DFT results

When NiAl4 (space group C2/m) (external pressure of 15 GPa) is calculated with LDA, the distance from nickel to the furthest atom in its first coordination sphere is 2.675 Å and the volumetric change is -11.20 %.
When PtNi3GeSi3 (space group Pm) (+1% strain applied along the [100] axis) is calculated with PBEsol, the distance from nickel to the furthest atom in its first coordination sphere is 2.801 Å and the ⟨ε_⊥⟩ is -0.390 %.
When MnP-type NiSi (space group Pnma) (-1% biaxial strain in the (001) plane) is calculated with PBE, the distance from nickel to the furthest atom in its first coordination sphere is 2.711 Å and the relative change in the (001) interplanar spacing is 0.894 %.
When PtNiGeSi (space group Pmn2_1) (+1.5% strain applied along the [010] axis) is calculated with PBEsol, the distance from nickel to the furthest atom in its first coordination sphere is 3.069 Å and the ⟨ε_⊥⟩ is -0.611 %.
When orthorhombic NiGe (space group Pnma) (+2% biaxial strain in the (001) plane) is calculated with PBEsol, the distance from nickel to the furthest atom in its first coordination sphere is 2.803 Å and the relative change in the (001) interplanar spacing is -2.320 %.
When PtNiSi2 (space group Pmn2_1) (under biaxial strain of -1.6% in the (100) plane) is calculated with PBE, the distance from nickel to the furthest atom in its first coordination sphere is 2.819 Å and the relative change in the (100) interplanar spacing is 1.797 %.
We ran PBEsol on Fe4PtNi5 (space group P2/m) (-1.5% biaxial strain in the (100) plane) and found that its distance from nickel to the furthest atom in its first coordination sphere is 2.574 Å and its relative change in the (100) interplanar spacing is 1.004 %.
We ran r2SCAN on Hf2Ni3Si4 (space group Cmce) and found that its distance from nickel to the furthest atom in its first coordination sphere is 2.800 Å.
When Mn2Co3Ni3 (space group Pmm2) is calculated with PBEsol, the distance from nickel to the furthest atom in its first coordination sphere is 2.486 Å.
When Mn2CoNi (space group Pmmm) (external pressure of 12 GPa) is calculated with PBE, the distance from nickel to the furthest atom in its first coordination sphere is 2.474 Å and the volumetric change is -5.990 %.
When Fe2Ni2O (space group Cmmm) (+1.5% strain applied along the [001] axis) is calculated with PBEsol, the distance from nickel to the furthest atom in its first coordination sphere is 1.914 Å and the ⟨ε_⊥⟩ is -0.440 %.
We ran PBEsol on PdNi6In5 (space group Imm2) (under biaxial strain of +2% in the (001) plane) and found that its distance from nickel to the furthest atom in its first coordination sphere is 2.759 Å and its relative change in the (001) interplanar spacing is -1.782 %.